Calculated properties

CaBiO₂Br (I4mm); r2SCAN+rVV10; hole effective mass in the heaviest direction 6.98 m₀; density of states effective mass of holes mdh 8.32 m₀; energy separation to the next band at the valence band maximum 0.87 eV; smallest separation ΔE_min to the next band for near-edge hole states 0.39 eV
Cs2TaOI5 (I4mm); r2SCAN+rVV10; hole effective mass in the heaviest direction 1.80 m₀; density of states effective mass of holes mdh 2.22 m₀; energy separation to the next band at the valence band maximum 0.00 eV; smallest separation ΔE_min to the next band for near-edge hole states 0.00 eV